Computed values

Q: What does binary-encounter-Bethe (BEB) theory on Hartree-Fock orbitals with an ωB97M-V threshold give for gaseous Sn(NEtMe)4 (name: tetrakis(ethylmethylamido)tin) (remark: this method missed its lab check)?
A: The total electron ionization (EI) cross-section maximum is 44.3 Å².

Task: estimate the LC-ωPBE-D3(BJ)/SMD//B3LYP-D4 result for cleavage of the B–N bond between B(NH2)2 and NHB(NH2)2 by F⁻ (aq), cluster model of BN (3 further explicit waters, etchant at 1 mol/L, associative path) (remark: this method missed its lab check).
Answer: ΔG of the product complex vs. separated reactants (25 °C) 52.7 kJ mol⁻¹

Q: What does LAK on r2SCAN geometries give for AlSb (space group F-43m) doped with 2.7×10²⁰ cm⁻³ Ge occupying 1.56% of the Al sublattice (periodic array of neutral dopants, at the undoped r2SCAN+rVV10 lattice, no spin-orbit coupling) (remark: not checked against measurements)?
A: The calculated doping-induced band gap change between the host-like band edges is 0.020 eV.

Q: What does r2SCAN+rVV10 give for an N atom (bonded to 2 C and Zr, and to Mg of the surface; N-C 1.46 Å, N-Zr 2.09 Å, N-surface Mg 2.45 Å) of intact adsorbed Zr(NMe2)4 on pristine MgO(100) (coverage 0.71 per nm²)?
A: The vertical distance above the highest heavy atom of the adsorbate-free surface is 2.4 angstrom.

Q: What does PBEsol give for the step running along the [3-31] direction on the (110) facet of MoSi2 (C11b structure, unreconstructed, one layer high) (remark: the same calculation in r2SCAN+rVV10 missed its lab check; not converged with the slab's thickness or the k-mesh)?
A: The step energy per unit length normalized to that of the step along [1-10] is 3.93.

Q: What does BEEF-vdW on rev-vdW-DF2 geometries give for an ordered monolayer of the amine C6H7N (R-NH2 → RNH2*, R = phenyl) on bare Ta(110) (remark: not checked against measurements; a small difference, which magnifies errors; at one density or more, not every molecule is bonded to the surface; at one density or more, a ring has leant over, and binds through its carbons)?
A: The grafting energy per additional molecule between grafting densities of 3.72 and 4.35 nm⁻² (negative = favourable) is -1.5 eV and the grafting energy per additional molecule between grafting densities of 4.35 and 5.21 nm⁻² (negative = favourable) is 1.8 eV.

Q: What does r2SCAN give for Ti at the coherent interface of Rh(111) with Ru(0001) (substituting for Rh 1.1 Å from the interface plane, one solute atom per 0.75 nm², matched at 1:1 surface cells, rotated by 0°, Ru strained by -0.6% and -0.6%) (remark: not checked against measurements; an idealized interface, with no sites tried inside the Ru)?
A: The solute binding energy relative to a substitutional site in bulk Rh, negative if bound is 0.49 eV.

Task: estimate the HSE06 ΔSCF result for a Ga atom (bonded to 3 O at 1.86 to 1.91 Å and 1 N at 1.87 Å; bonded to the added N; 2.6 Å into the amorphous InGaZnO4 from the interface) at an O vacancy with added N (charge -1; 1.3 Å into the amorphous InGaZnO4 from the interface) in a stack of amorphous SiO2 on amorphous InGaZnO4 (remark: atoms' shifts narrowly missed their lab check; one small model of the interface).
Answer: ΔEB(Ga 2p) relative to the same atom in the defect-free system -0.65 eV

Task: estimate the r2SCAN+rVV10 result for the band of the Mo-O stretch of O bonded to Mo (one mode per cell) at the reacting site after the step MoO2Cl* → MoO2* + Cl* (earlier: MoO2Cl2 dissociates at its bond to Cl) on bare anatase TiO2(101) (1.2 nm² cell) (remark: not checked against measurements; the product may have lower forms).
Answer: IR intensity per cell with the field normal to the surface 75 km/mol

Task: estimate the PBEsol on rescaled r2SCAN geometries result for a freestanding 1.13 nm thick membrane with (11-20) surface orientation, made of MoP (space group P-6m2, #187) (7 atomic layers, with 5.6 F atoms/nm² adsorbed in an ordered layer on the top face, 300 K, current along [1-100]) (remark: not checked against measurements; functionals differ widely on its moments).
Answer: ballistic conductance per width G/W at -0.2 eV relative to the Fermi level 3.97 G₀/nm, ballistic conductance per width G/W at -0.1 eV relative to the Fermi level 2.74 G₀/nm, ballistic conductance per width G/W at +0.1 eV relative to the Fermi level 3.69 G₀/nm and ballistic conductance per width G/W at +0.2 eV relative to the Fermi level 3.27 G₀/nm

Task: estimate the r2SCAN on HSE06 geometries result for a F–F defect pair (F_{O}–F_{O}) in hexagonal GeO2 (charge -1, spin 1/2, about C1 symmetry, nucleus: F with 1 Ge at 1.83 Å, part of the defect, 1.83 Å from the atom with the most spin) (remark: this charge is never the stable one; in a test radical the isotropic part was over 25% off the all-electron value).
Answer: isotropic ¹⁹F hyperfine coupling constant -42.9 MHz and axial component b of the fluorine-19 hyperfine interaction (A∥ = a_iso + 2b) 23.8 MHz

Task: estimate the HISS result for Sn on Si's site next to interstitial N in diamond cubic Si (space group Fd-3m) (net spin 0 μB at charge +1 and 1 μB at charge 0).
Answer: ΔQ in the one-dimensional configuration coordinate diagram (+1/0) 1.58 amu^½ Å and largest atom displacement on changing charge state, +1/0 0.08 angstrom